First-principles data

Within DFT (r2SCAN), trigonal SrCuO6I in P312 is found to have a largest atomic spin magnetic moment of 1.018 Bohr magnetons.

triclinic Rb4CuSi2O7 in P-1 was studied in TASK, where its largest atomic spin magnetic moment equals 0.580 Bohr magnetons.